Computed values

Within r2SCAN, the (110) surface of Zr2Ni2In (Cmmm) (15.0 Å film) is found to have a work function of 3.68 eV.
Within HSE06, the (1 0 1) surface plane of Sr3Ga2O6 (I4/mmm) (11.3 Å thick) is found to have a mean distance to the nearest neighbour of 2.066 Å, a distance between the film's outermost nuclei of 10.96 Å and a shortest distance between two atoms of 1.816 Å.
Within r2SCAN+rVV10, a S dopant on a Cl site in ZrCl2I2 (P2/c) (substituted fraction x = 1/12) (remark: doubtful: it includes the strain energy of another functional's geometry) is found to have a substitution energy of 2.08 eV.
A neutral Ga-on-Sb antisite defect in gallium(III) antimonide (R-3m) (calculated in a cell of 28 atoms) was studied in LDA, where its calculated gap between filled and empty levels equals 0.000 eV.